{"formula": "GaZnPdRh", "case": "slab cut parallel to the (110) plane, with a thickness of about 8 Å", "xc": "SCAN+rVV10", "remark": "doubtful", "near-Fermi-level density of states (DOS, window half-width ≈ 0.2 eV) [states/eV per atom]": 0.360}
{"formula": "Ruddlesden–Popper Sr3Ti2O7", "sg": "I4/mmm", "case": "Ag substituting for Ti, 10% Ag", "xc": "DFT-HSE06", "remark": "doubtful", "computed largest gap near E_F [eV]": 1.785, "total magnetic moment per cell [μ_B]": 1, "experimental value": "undoped Sr3Ti2O7 (layered perovskite, I4/mmm): band gap = 3.2 eV"}
{"formula": "orthorhombic Cu2Ac2O2SeS", "sg": "No. 74", "xc": "DFT-HSE06", "E_form [eV atom⁻¹]": -2.20}
{"formula": "GaSnBi", "sg": "I4mm", "case": "(100) surface, 12.0 Å film", "xc": "DFT-r2SCAN", "near-Fermi-level density of states (DOS, window half-width ≈ 0.2 eV) [states/eV per atom]": 0.450}
{"formula": "cubic PbScBa6O2", "sg": "No. 225", "xc": "DFT-PBEsol", "mean atomic volume [Å³/atom]": 32.2}
{"formula": "tetragonal Ag4Pd5Pt", "sg": "No. 123", "case": "substitutional gold impurity at the palladium site (site 1 of 3), sublattice concentration 1/20", "xc": "DFT-PBEsol", "energy of substitution [eV]": -0.20}
{"formula": "monoclinic YNaPO4F", "sg": "No. 12", "case": "substitutional hafnium impurity at the yttrium site, sublattice concentration 1/4", "xc": "DFT-r2SCAN", "total magnetic moment per cell [μ_B]": 1}
{"formula": "MgS2", "sg": "R-3m", "case": "(11-20) surface, 7.9 Å film", "xc": "HSE06@PBE", "computed VBM–CBM gap [eV]": 2.23}